Simulation summary

When a Si dangling bond (backed by three Si, a centre of the Pb family) with added Cl near the interface of Si4O5N2/Si(001) (in the silicon, 0.9 Å away from interface 1) is calculated with HSE06 (remark: one site in one model; shallow levels aren't counted; a lower structure may be missing), the Fermi-level-independent charge state within the band gap of Si is 0.00 e.

When a Si dangling bond (backed by three O) with added F near the interface of SiO2 on Si(001) (model 4) (z = 3.3 Å into amorphous SiO2, with z = 0 at interface 1) is calculated with HSE06 (remark: one site in one model; shallow levels aren't counted; a lower structure may be missing), the Fermi-level-independent charge state within the band gap of Si is 0.00 e.

When an O vacancy near the interface of HfO2 on SiO2 on Si(001) (in a-HfO2, 4.5 Å from interface 2, the first SiO2–HfO2 interface, 3-fold Hf-coordinated site) is calculated with TASK (remark: one site in one model; shallow levels aren't counted; a lower structure may be missing), the Fermi-level-independent charge state within the band gap of Si is 2 e.

When a Si dangling bond (backed by two Si and one O) with added OH near the interface of HfO2 on Si(001) (0.5 Å into the silicon from its upper (001) interface with HfO2 (interface 1)) is calculated with HSE06 (remark: one site in one model; shallow levels aren't counted; a lower structure may be missing), the Fermi-level-independent charge state within the band gap of Si is 0.00 e.

When H_i close to the Si(001)–Si3N4 boundary (bonded to 1 N (charge +1) or 2 Si (charge -1), 0.5 Å into Si from interface 1) is calculated with HSE06 (remark: one site in one model; shallow levels aren't counted), the Fermi-level-independent charge state within the band gap of Si is 1 e.

When a near-interface N dangling-bond defect (N bonded to two Si) with additional H in Si2N2O/Si(001) (z = 4.7 Å into amorphous Si2N2O, with z = 0 at interface 2) is calculated with HISS (remark: one site in one model; shallow levels aren't counted; a lower structure may be missing), the Fermi-level-independent charge state within the band gap of Si is 0.00 e.